1. Ag₂HgSiSe₄ (space group I4̄2m), neutral Hg vacancy (V_Hg), Hg-rich: r2SCAN+rVV10 (remark: ends as Ag on Hg's site beside a vacancy of Ag) change in net magnetic moment 0.0 Bohr magnetons
2. CaMg₂Ni₉ (space group R3̄m), neutral Mg vacancy (V_Mg), Mg-rich: r²SCAN (remark: ends as Ni on Mg's site, 4.4 Å from a vacancy of Ni) change in net magnetic moment 1.4 Bohr magnetons
3. Cu₃Ga₃Te₄Se₂ (space group C2), neutral Ga vacancy (V_Ga), site 4c at 0.12 1.0 0.86, Ga-rich: r2SCAN+rVV10 (remark: ends as Cu on Ga's site, 4.2 Å from a vacancy of Cu) change in net magnetic moment 1 Bohr magnetons
4. In₄GeS₄ (space group Pa3̄), neutral In vacancy (V_In), site 24d at 0.04 0.56 0.73, In-rich: r²SCAN (remark: ends as Ge on In's site beside a vacancy of Ge) change in net magnetic moment 1 Bohr magnetons
5. Fe₃Al₂Ge (space group P6₃/mmc), neutral Al vacancy (V_Al), Al-rich: r²SCAN (remark: ends as another defect, in which one Fe atom has moved into the empty site) change in net magnetic moment 6.5 Bohr magnetons
6. Li₄Al₃Ge₃O₁₂I (space group P4̄3n), neutral Al vacancy (V_Al), Al-rich: r²SCAN (remark: ends as another defect, in which one Li atom has moved into the empty site) change in net magnetic moment 1 Bohr magnetons
7. kiddcreekite (Cu₆SnWS₈), neutral Sn vacancy (V_Sn), Sn-rich: r²SCAN (remark: ends as Cu on Sn's site beside a vacancy of Cu) change in net magnetic moment 0.0 Bohr magnetons
8. Sr4CaMn2O6S2 (space group P-4m2), neutral Sr vacancy, site 2g at 0 0.5 0.2, Sr-rich: r²SCAN (remark: ends as Ca on Sr's site beside a vacancy of Ca) change in net magnetic moment -2 Bohr magnetons